First-principles data

Q: What does r²SCAN with half a core hole give for an O atom (neighbours Ga at 1.88 Å (which has 5 O), Ga at 2.01 Å (5 O), Zn at 2.02 Å (4 O), Zn at 2.30 Å (4 O)) in amorphous Ga-Zn oxide (Ga:Zn = 5:1) (defect-free, quenched sample 5, 1 eV broadening, energy scale calibrated to ZnO's measured peak) (remark: such values missed their lab check; a learned potential made the glass)?
A: The onset of the O K-edge absorption (where the cross-section reaches 0.25 Mb) is 532.45 eV, the centroid of the O K-edge absorption (over 528 to 548 eV) is 539.00 eV, the peak energy of the O K-edge absorption (1st of 3 peaks) is 534.3 eV, the peak energy of the O K-edge absorption (2nd of 3 peaks) is 538.7 eV and the peak energy of the O K-edge absorption (3rd of 3 peaks) is 541.5 eV.

Task: estimate the r²SCAN+rVV10 result for the band of the bend of OH bonded to Hf and two La (the 2nd highest in wavenumber of 3 such; one mode per cell) at the reacting site after the step O-H* + HfCl4 → O-HfCl3* + HCl on hydroxylated hexagonal La2O3(0001), with 10.0 OH per nm² (1.2 nm² cell) (remark: not checked against measurements; one of several forms of this termination; the product may have lower forms).
Answer: infrared intensity (per cell, field normal to the surface) 12 km/mol